Computed values

| Compound | Symmetry | System | Theory | Lowest zone-center optical phonon frequency (negative if imaginary) [cm^-1] |
|---|---|---|---|---|
| Cd2HgSe3 (cadmium mercury selenide) | Cc | -0.75% biaxial strain in the (001) plane | GGA-PBEsol | 24.77 |